| compound | space group | case | functional | remark | result |
|---|---|---|---|---|---|
| AuBaMg (101) surface | No. 129 | d_slab = 11.9 Å | r2SCAN meta-GGA | - | surface energy σ 0.67 J/m² |
| GeLa3RhSnZn3 | No. 174 | - | vdW-DF2 | doubtful: it includes the strain energy of another functional's geometry | energy of mixing ΔE_mix (reference states: La3RhZn3Sn2 and La3RhZn3Ge2, both in space group P-62m) 7.272 meV per atom |
| HfIr2Sc | - | (100) slab, ~9 Å slab cut parallel to {110} of the cubic parent structure, with Pt occupying the outermost Ir sites | MS1 | - | electronic DOS in a window of about ±0.2 eV centered on the Fermi energy 0.503 states/eV per atom |
| BaCuGa2Pd (110) surface | No. 129 | d_slab = 4.4 Å | DFT-LDA | - | workfunction 2.73 eV |
| O8SiTi3 | No. 6 | Bi atom occupying a Ti lattice site (site 3 of 3), 1/6 substitution | MS0 | - | cell spin magnetic moment 0.999 μ_B; max. atomic spin moment m_s 0.182 μ_B |
| Sr6GeN2 | C2/m | (110) surface, 9.5 Å film | PET-OMat-S (machine-learned potential) | - | surface energy σ 0.23 J/m² |
| Ag3CuHg2Sn2Te8 | No. 5 | - | HSE12 | doubtful: it includes the strain energy of another functional's geometry | energy of mixing ΔE_mix (reference states: Cu2HgSnTe4 and Ag2HgSnTe4, both in space group I-42m) 2.209 meV per atom |
| EuIr2Si2 (100) surface | No. 139 | d_slab = 4.1 Å | GGA-PBEsol | - | electronic DOS in a window of about ±0.2 eV centered on the Fermi energy 1.182 states/eV per atom; spin polarisation in the vicinity of the Fermi level 55.78 %; max. atomic spin moment m_s 6.744 μ_B |